Calculated properties

When HfZnAl4 (space group Cmmm, no. 65) is calculated with r2SCAN meta-GGA, the number of 5d electrons per hafnium atom in filled states is 3.7, the centroid of the occupied Hf 5d PDOS (E_F = 0) is -2.46 eV, the number of 3d electrons per zinc atom in filled states is 9.9, the centroid of the occupied Zn 3d PDOS (E_F = 0) is -7.74 eV, the number of 3p electrons per aluminum atom in filled states is 2.2 and the centroid of the occupied Al 3p PDOS (E_F = 0) is -4.24 eV. When Cs10O3I4 (space group I4/mmm, no. 139) is calculated with r2SCAN+rVV10, the number of 5p electrons per cesium atom in filled states is 6.0, the mean energy of the filled cesium 5p states measured from the valence band edge is -9.53 eV, the number of 2p electrons per oxygen atom in filled states is 5.5, the mean energy of the filled oxygen 2p states measured from the valence band edge is -0.62 eV, the number of 5p electrons per iodine atom in filled states is 5.7 and the mean energy of the filled iodine 5p states measured from the valence band edge is -3.85 eV. When LaAuZn2 (space group Amm2, no. 38) is calculated with r2SCAN meta-GGA, the number of 5d electrons per lanthanum atom in filled states is 2.8, the centroid of the occupied La 5d PDOS (E_F = 0) is -2.43 eV, the number of 4f electrons per lanthanum atom in filled states is 0.2, the centroid of the occupied La 4f PDOS (E_F = 0) is -1.72 eV, the number of 5d electrons per gold atom in filled states is 9.6 and the centroid of the occupied Au 5d PDOS (E_F = 0) is -4.87 eV. We ran r2SCAN+rVV10 on Pd3InSb8 (space group R-3, no. 148) and found that its number of 4d electrons per palladium atom in filled states is 9.2, its centroid of the occupied Pd 4d PDOS (E_F = 0) is -3.88 eV, its number of 5s electrons per indium atom in filled states is 1.2, its centroid of the occupied In 5s PDOS (E_F = 0) is -6.03 eV, its number of 5p electrons per indium atom in filled states is 2.1 and its number of 5s electrons per antimony atom in filled states is 1.7.